DFT results

Sr7Ca2O9 (P2/m)
functional: HSE06
theoretical Eg (direct): 4.88 eV

Zn3Na4S5 (#62)
functional: HSE06
theoretical Eg (direct): 3.21 eV

Rb2TiO3 (Cmce)
functional: HSE06
theoretical Eg (direct): 5.64 eV
theoretical E_gap with SO coupling: 5.62 eV

Mg6ZnAlSbTe7 (Pma2)
functional: HSE06
theoretical Eg (direct): 2.62 eV

LuCs3H6 (#2)
functional: HSE06
theoretical Eg (direct): 3.90 eV
theoretical E_gap with SO coupling: 3.83 eV
volumetric mass density: 3.98 g/cc
formation energy ΔEcp relative to the most competing phases: 44 meV atom⁻¹

CePbSi2O8 (#119)
functional: HSE06
theoretical Eg (direct): 2.23 eV

ZnAgNaGeO4 (#82)
functional: HSE06
theoretical Eg (direct): 2.91 eV
theoretical E_gap with SO coupling: 2.41 eV

TiIn2O5 (#62)
functional: HSE06
theoretical Eg (direct): 3.71 eV
theoretical E_gap with SO coupling: 3.69 eV

SrAl2Te4 (I422)
functional: HSE06
theoretical Eg (direct): 2.32 eV
theoretical E_gap with SO coupling: 1.93 eV

TlCO3 (#148)
functional: HSE06
theoretical Eg (direct): 3.90 eV
theoretical E_gap with SO coupling: 2.98 eV

SnCs2Te3 (#64)
functional: HSE06
theoretical Eg (direct): 1.76 eV

Tl2S (P63/mmc)
functional: HSE06
theoretical Eg (direct): 0.81 eV
experimental value: Tl2S (R-3): band gap = 1.2 eV

Ta2Hf3Lu2O14 (#12)
functional: HSE06
theoretical Eg (direct): 4.61 eV

Sc3TlO5 (#62)
functional: HSE06
theoretical Eg (direct): 3.66 eV
theoretical E_gap with SO coupling: 3.34 eV
volumetric mass density: 5.43 g/cc
formation energy ΔEcp relative to the most competing phases: 75 meV atom⁻¹

SnPbTe2 (#123)
functional: HSE06
theoretical Eg (direct): 0.28 eV

InSc3S6 (#146)
functional: HSE06
theoretical Eg (direct): 2.85 eV
theoretical E_gap with SO coupling: 2.39 eV
volumetric mass density: 3.43 g/cc
formation energy ΔEcp relative to the most competing phases: 49 meV atom⁻¹

BiAsS3 (P21/c)
functional: r2SCAN+D4
theoretical Eg (direct): 1.93 eV

SrCs2F4 (#64)
functional: r2SCAN+rVV10
theoretical Eg (direct): 6.52 eV

FeMg3O4 (#221)
functional: HSE06
theoretical Eg (direct): 3.27 eV
volumetric mass density: 4.20 g/cc
formation energy ΔEcp relative to the most competing phases: 12 meV atom⁻¹

GeSi4 (R3m)
functional: HSE06+D3
theoretical Eg (direct): 2.06 eV
theoretical E_gap with SO coupling: 0.97 eV
volumetric mass density: 3.07 g/cc
formation energy ΔEcp relative to the most competing phases: 10 meV atom⁻¹
experimental value: Si0.8Ge0.2 (alloy, amorphous): optical gap = 1.62 eV (film, hydrogenated (a-Si1-xGex:H), glow discharge)

Sr3NaSiS3 (#50)
functional: HSE06
theoretical Eg (direct): 1.76 eV

Hf7PbO15 (#4)
functional: HSE06
theoretical Eg (direct): 3.82 eV

CdAs4 (#14)
functional: HSE06
theoretical Eg (direct): 0.52 eV
theoretical E_gap with SO coupling: 0.29 eV

GeO2 (C2/c)
functional: HSE06
theoretical Eg (direct): 5.35 eV
volumetric mass density: 4.33 g/cc
formation energy ΔEcp relative to the most competing phases: 47 meV atom⁻¹
experimental value: GeO2 (phase not stated): density = 4.3 g/cm³; GeO2 (rutile, P42/mnm): band gap = 4.6 eV